Calculated properties

single gas-phase pair of neutral Zn and Pb atoms, lowest electronic state found, head-on collision, by centre-of-mass energy by scalar-relativistic r²SCAN (remark: not checked against measurements; lacks spin-orbit coupling, which matters here) => distance of closest approach (at 1 eV) 2.058 Å, distance of closest approach (at 3 eV) 1.905 Å, distance of closest approach (at 10 eV) 1.671 Å, distance of closest approach (at 30 eV) 1.428 Å, distance of closest approach (at 100 eV) 1.159 Å
single gas-phase pair of neutral K and Pd atoms, lowest electronic state found, head-on collision, by centre-of-mass energy by scalar-relativistic r²SCAN (remark: not checked against measurements) => distance of closest approach (at 1 eV) 1.833 Å, distance of closest approach (at 3 eV) 1.711 Å, distance of closest approach (at 10 eV) 1.517 Å, distance of closest approach (at 30 eV) 1.296 Å, distance of closest approach (at 100 eV) 1.031 Å, distance of closest approach (at 300 eV) 0.806 Å
an isolated pair of neutral K and As atoms, lowest electronic state found, head-on collision, by centre-of-mass energy by scalar-relativistic r²SCAN (remark: not checked against measurements) => distance of closest approach (at 1000 eV) 0.527 Å, distance of closest approach (at 3000 eV) 0.3558 Å
single gas-phase pair of neutral Cu and Ta atoms, lowest electronic state found, head-on collision, by centre-of-mass energy by scalar-relativistic Hartree-Fock (remark: not checked against measurements) => distance of closest approach (at 300 eV) 0.857 Å, distance of closest approach (at 1000 eV) 0.648 Å, distance of closest approach (at 3000 eV) 0.4736 Å
single gas-phase pair of neutral Ne and Pd atoms, lowest electronic state found, head-on collision, by centre-of-mass energy by scalar-relativistic ωB97M-V (remark: not checked against measurements) => distance of closest approach (at 1 eV) 1.948 Å, distance of closest approach (at 3 eV) 1.698 Å, distance of closest approach (at 10 eV) 1.433 Å, distance of closest approach (at 30 eV) 1.195 Å, distance of closest approach (at 100 eV) 0.930 Å, distance of closest approach (at 300 eV) 0.696 Å
single gas-phase pair of neutral Ga and Nb atoms, lowest electronic state found, head-on collision, by centre-of-mass energy by scalar-relativistic ωB97M-V (remark: not checked against measurements) => distance of closest approach (at 1 eV) 1.977 Å, distance of closest approach (at 3 eV) 1.835 Å, distance of closest approach (at 10 eV) 1.608 Å, distance of closest approach (at 30 eV) 1.360 Å, distance of closest approach (at 100 eV) 1.079 Å, distance of closest approach (at 300 eV) 0.833 Å
an isolated pair of neutral P and Ge atoms, lowest electronic state found, head-on collision, by centre-of-mass energy by scalar-relativistic PBE0 (remark: not checked against measurements) => distance of closest approach (at 1 eV) 1.617 Å, distance of closest approach (at 3 eV) 1.551 Å, distance of closest approach (at 10 eV) 1.409 Å, distance of closest approach (at 30 eV) 1.204 Å, distance of closest approach (at 100 eV) 0.927 Å, distance of closest approach (at 300 eV) 0.702 Å
single gas-phase pair of neutral Li and Fe atoms, lowest electronic state found, head-on collision, by centre-of-mass energy by scalar-relativistic PBE0 (remark: not checked against measurements) => distance of closest approach (at 1 eV) 1.585 Å, distance of closest approach (at 3 eV) 1.362 Å, distance of closest approach (at 10 eV) 1.073 Å, distance of closest approach (at 30 eV) 0.840 Å, distance of closest approach (at 100 eV) 0.609 Å, distance of closest approach (at 300 eV) 0.4163 Å
single gas-phase pair of neutral As and Au atoms, lowest electronic state found, head-on collision, by centre-of-mass energy by scalar-relativistic Hartree-Fock (remark: not checked against measurements) => distance of closest approach (at 1 eV) 1.999 Å, distance of closest approach (at 3 eV) 1.865 Å, distance of closest approach (at 10 eV) 1.654 Å, distance of closest approach (at 30 eV) 1.426 Å, distance of closest approach (at 100 eV) 1.165 Å, distance of closest approach (at 300 eV) 0.929 Å
an isolated pair of neutral Pd and Os atoms, lowest electronic state found, head-on collision, by centre-of-mass energy by scalar-relativistic r²SCAN (remark: not checked against measurements) => distance of closest approach (at 300 eV) 0.961 Å, distance of closest approach (at 1000 eV) 0.732 Å, distance of closest approach (at 3000 eV) 0.539 Å
an isolated pair of neutral He and Cs atoms, lowest electronic state found, head-on collision, by centre-of-mass energy by scalar-relativistic LDA (remark: not checked against measurements) => distance of closest approach (at 1000 eV) 0.2937 Å, distance of closest approach (at 3000 eV) 0.1699 Å
single gas-phase pair of neutral Sr and Hg atoms, lowest electronic state found, head-on collision, by centre-of-mass energy by scalar-relativistic LDA (remark: not checked against measurements) => distance of closest approach (at 1 eV) 2.523 Å, distance of closest approach (at 3 eV) 2.229 Å, distance of closest approach (at 10 eV) 1.855 Å, distance of closest approach (at 30 eV) 1.536 Å, distance of closest approach (at 100 eV) 1.223 Å, distance of closest approach (at 300 eV) 0.970 Å
single gas-phase pair of neutral Fe and Ir atoms, lowest electronic state found, head-on collision, by centre-of-mass energy by scalar-relativistic PBE0 (remark: not checked against measurements; lacks spin-orbit coupling, which matters here) => distance of closest approach (at 1 eV) 1.704 Å, distance of closest approach (at 3 eV) 1.632 Å, distance of closest approach (at 10 eV) 1.479 Å, distance of closest approach (at 30 eV) 1.283 Å, distance of closest approach (at 100 eV) 1.061 Å
single gas-phase pair of neutral K and Ru atoms, lowest electronic state found, head-on collision, by centre-of-mass energy by scalar-relativistic CCSD(T) (remark: not checked against measurements) => distance of closest approach (at 1 eV) 2.020 Å, distance of closest approach (at 10 eV) 1.544 Å, distance of closest approach (at 30 eV) 1.308 Å, distance of closest approach (at 100 eV) 1.030 Å, distance of closest approach (at 300 eV) 0.804 Å, distance of closest approach (at 1000 eV) 0.571 Å
single gas-phase pair of neutral Li and Al atoms, lowest electronic state found, head-on collision, by centre-of-mass energy by scalar-relativistic PBE0 (remark: not checked against measurements) => distance of closest approach (at 1 eV) 1.789 Å, distance of closest approach (at 3 eV) 1.524 Å, distance of closest approach (at 10 eV) 1.143 Å, distance of closest approach (at 30 eV) 0.832 Å, distance of closest approach (at 100 eV) 0.576 Å, distance of closest approach (at 300 eV) 0.3738 Å
single gas-phase pair of neutral Na and Ar atoms, lowest electronic state found, head-on collision, by centre-of-mass energy by scalar-relativistic CCSD(T) (remark: not checked against measurements) => distance of closest approach (at 1000 eV) 0.3936 Å, distance of closest approach (at 3000 eV) 0.2386 Å